formula  space group  system  functional  result
ordered W₀.₅Mo₀.₅O₃  P4mm  at 4.5 GPa  r2SCAN  calculated bandgap 0.36 eV
SnZnSe₂  P6̄m2  -  r²SCANh  calculated minimum vertical band gap 1.180 eV